Computed values

Formula; Symmetry; System; Method; Density of states N(E) averaged over approximately EF ± 0.2 eV [states/eV per atom]
TaNi4Al5; P4/mmm; -; r²SCAN; 0.370
Ti2ZnO; Cmcm; (110) surface, 8.7 Å film; HSE06; 0.426